Calculated properties

Task: estimate the TPSS result for TiVMoIr (space group No. 216).
Answer: V/N 14.4 Å³ per atom